Computed values

AM05 predicts that Al8N4As3P in #8 (remark: doubtful: it includes the strain energy of another functional's geometry) has an enthalpy of mixing ΔH_mix from the Pmn21 end members Al2NP and Al2NAs of 2.512 meV/atom.